Simulation summary

Within r2SCAN+rVV10, C2H4BrN3 (space group P21/c) is found to have an electrons per atom (filled shells, Br 4p) of 5.7 and a band centre from the valence band top (filled shells, Br 4p) of -0.30 eV.
Within r²SCAN, tetragonal Sc2RuGa (space group P4/mmm, #123) is found to have a volume of 17.3 Å³/atom.
Within r²SCAN, Ba2Mg (space group I4/mmm) (remark: metallic, and in good metals electrons carry most of the heat) is found to have an electronic thermal conductivity by Wiedemann Franz at 300 K (PBEsol) of 14 W/(m K), a bulk over shear modulus of 1.46, a longitudinal sound speed of 2.65 km/s, a transverse sound speed of 1.59 km/s, a mean sound speed of 1.76 km/s, a Debye temperature of 141 K and a minimum lattice thermal conductivity of 0.24 W/(m K).
Within r²SCAN, monoclinic Zr2TiNi4P4 (space group Pm, #6) is found to have a states at the Fermi level of 0.21 per eV per atom.
monoclinic Fr5AmO6 (space group C2/m, #12) was studied in r²SCAN, where its electron mass (at 6° from [101]) equals 4.8 m_e, its electron mass (along b) equals 11 m_e and its electron mass (at 4° from [10−1]) equals 16 m_e.
Within r²SCAN, tetragonal La4CoAg3 (space group P4/mmm, #123) is found to have a formation energy of -0.18 eV/atom.
Zr2PtZn (space group Amm2) was studied in r²SCAN, where its plasma frequency equals 3.79 eV, its rms Fermi velocity equals 3.60 ×10⁵ m/s, its resistivity times mean free path equals 13.2 ×10⁻¹⁶ Ω m², its lowest plasma frequency equals 3.23 eV, its highest plasma frequency equals 4.54 eV and its resistivity times mean free path along best axis equals 10.6 ×10⁻¹⁶ Ω m².
Sr2ZnO2IBr (space group I4mm) was studied in r2SCAN shifted to the HSE06 gap with spin–orbit coupling, where its refractive index at long wavelengths equals 1.98, its electronic permittivity equals 3.92, its refractive index at 589 nm equals 2.03, its birefringence at long wavelengths equals 0.030, its birefringence at 589 nm equals 0.037 and its Abbe number equals 29.